Computed values

optB88-vdW gives a nanosheet of ordered AlSe0.5S0.5 (P63mc, No. 186) (3 layers) a calculated band gap E_g of 1.53 eV. GGA-PBE predicts that ordered AlSb0.25As0.75 (P-42m, No. 111) (under +1.5% of biaxial strain in the (001) plane) has a calculated largest E_g near the Fermi energy of 0.629 eV and a calculated E_LUMO − E_HOMO of 0.629 eV. revPBE predicts that a (11-20)-oriented surface of wurtzite zinc(II) sulfide (7.7 Å film) has an ionization potential of 6.15 eV. In the lab, ZnS (phase not stated) shows an ionisation energy of 7.5 eV (photothreshold). MACE-MPA-0 (machine-learned potential) gives a (001)-oriented surface of C54 titanium disilicide (Fddd, No. 70) (10.7 Å film) an E_surf of 1.76 J m-2. GGA-PBEsol gives YSc2InN4 (P2/m, No. 10) an E_f of -1.43 eV/atom. SevenNet-0 (machine-learned potential) predicts that the (100) surface of ZrSiO4 (I-4m2) (7.5 Å film) has an E_surf of 0.43 J m-2. MACE-MPA-0 (machine-learned potential) predicts that titanium orthosilicate (I41md, No. 109) has a volume per atom of 9.3 A^3/atom. GGA-PBEsol gives a (100)-oriented surface of cassiterite (stannic oxide) (7.2 Å film) an electron affinity (EA) of 6.36 eV. In the lab, SnO2 (P42/mnm) shows an electron affinity of 4.8 eV.